* *Mo(CH₂CHCHCH₂)₂ → *Mo(CH₂CHCHCH₂)(CH₂CHCHCH) + *H over Mo(110): r2SCAN+rVV10//rev-vdW-DF2 (remark: this method puts whole depositions too far uphill) reaction energy (each species adsorbed separately) -0.49 eV
* bare Ru(0001) surface, reaction MeSH → CH3S* + H* (MeSH = methanethiol), 1.01 nm² supercell, gas pressure 10 Pa: transition-state theory on r2SCAN+rVV10 (remark: this method missed its lab check on sticking probabilities; with estimated vibrations) log10 of the prefactor of the reaction from the adsorbed state in s⁻¹ (250 °C) 12.5, log10 of the rate constant of the reaction from the adsorbed state in s⁻¹ (250 °C) 11.3
* gas-phase reaction TaCl4(NHEt) → TaCl4(NH2) + C2H4: transition-state theory on CCSD(T)//PBE0-D3(BJ) (remark: not checked against measurements) log10 of the high-pressure rate constant in s⁻¹ (200 °C) -16.8, log10 of the high-pressure rate constant in s⁻¹ (300 °C) -11.4, log10 of the high-pressure rate constant in s⁻¹ (400 °C) -7.6
* amorphous Ga-Zn mixed oxide with a molar Ga-to-Zn ratio of 2:1, O atom (neighbours Zn at 1.88 Å (which has 4 O), Zn at 1.91 Å (4 O), Zn at 1.95 Å (5 O); 2.32 Å from the defect) at an O vacancy (charge 0; the missing O was bonded to 2 Ga and 2 Zn; nearest metals Ga at 1.4 Å, Ga at 1.6 Å, Zn at 2.1 Å, Zn at 2.6 Å and Ga at 3.4 Å): r²SCAN (remark: such values missed their lab check; a learned potential made the glass) quadrupole coupling C_Q of ¹⁷O 5.13 MHz, field-gradient asymmetry η 0.41
* a-Si₃N₄ surface bearing 4.3 NH₂ groups and 4.3 NH groups per nm², reaction [C5H7O2]* + RuCpEt(CO)2 → [C5H7O2]Ru(C5H5)Et(CO)* + CO (RuCpEt(CO)2 = dicarbonyl(cyclopentadienyl)(ethyl)ruthenium) at a full inhibitor layer of acetylacetone (enol) (bound by Hacac + NH2* → C5H7O2* + NH3; 3.4 per nm²), less one molecule per cell,, supercell area of 1.16 nm²: r2SCAN+rVV10 (remark: not checked against measurements; an unconfirmed saddle; its edge-sharing tetrahedra may be unusually reactive; one patch of a glass that a learned potential made; the slab has a lower form) transition-state energy (relative to the separated reactants) 1.54 eV, activation barrier (from the adsorbed state) 2.39 eV
* pair of neutral Ar and Cu atoms in vacuum, sign convention: + for a positive Cu end, state: lowest found: scalar-relativistic r2SCAN dipole moment (1.1 Å apart) -1.35 D, dipole moment (1.2 Å apart) -1.71 D, dipole moment (1.3 Å apart) -2.06 D, dipole moment (1.4 Å apart) -2.37 D, dipole moment (1.5 Å apart) -2.61 D, dipole moment (1.6 Å apart) -2.78 D
* a shorted capacitor of polar (Pca21) Hf0.5Zr0.5O2 (001) between Mo(110) electrodes, 8 cation planes thick, ordered alloy, bcc Mo strained to fit the film, abrupt single-domain model, polarization counted from cubic fluorite, with 1/2 O added for each outermost cation at its top interface, polarized toward the top interface: LDA on r2SCAN+rVV10 geometries (remark: the same calculation in HSE06 missed its lab check) electron barrier (interface that the polarization points away from) 1.30 eV, electron barrier (interface that the polarization points toward) 1.22 eV, hole barrier (interface that the polarization points away from) 2.69 eV, hole barrier (interface that the polarization points toward) 2.77 eV
* the gas-phase dissociation Ir(OMe)3⁺ → Ir(OMe)2⁺ + OCH3: ωB97M-V//ωB97X-D3(BJ) (remark: not checked against measurements) dissociation energy at 0 K 2.35 eV
* pair of neutral Ar and Pd atoms in vacuum, spin-polarized (unrestricted), lowest state found: scalar-relativistic r2SCAN expectation value of S² (0.6 Å apart) 0.00, expectation value of S² (0.7 Å apart) 0.00, expectation value of S² (0.8 Å apart) 0.00, expectation value of S² (0.9 Å apart) 0.00, expectation value of S² (1 Å apart) 0.00, expectation value of S² (1.1 Å apart) 0.00
* SiH3(NEt2) adsorbed on a free monolayer of MoS2, molecularly adsorbed at 0.72 per nm²: r2SCAN+rVV10 net Bader charge on the adsorbate 0.01 e, vacuum level shift on adsorption -0.16 eV
* amorphous InGaZnO4 of low density (4.75 g/cm³), O atom (bonded to 2 In and 1 Ga; 3.56 Å from the defect) at interstitial H (charge +1; as a hydroxyl; nearest metals Ga at 2.5 Å, Ga at 2.7 Å, In at 2.8 Å, Ga at 3.3 Å and Ga at 3.9 Å): HSE06 on r2SCAN geometries (remark: such values missed their lab check; a learned potential made the glass; includes a lasting rearrangement of the glass) quadrupole coupling C_Q of ¹⁷O 6.32 MHz
* Ir [Fm3̄m], tensile axis ∥ [210], all other σij = 0: r²SCAN distance between the Ir-Ir neighbours that the load stretches most (at 0% tensile strain) 2.718 Å, distance between the Ir-Ir neighbours that the load stretches most (at 1% tensile strain) 2.740 Å, distance between the Ir-Ir neighbours that the load stretches most (at 2.5% tensile strain) 2.775 Å, distance between the Ir-Ir neighbours that the load stretches most (at 5% tensile strain) 2.835 Å, distance between the Ir-Ir neighbours that the load stretches most (at 7.5% tensile strain) 2.899 Å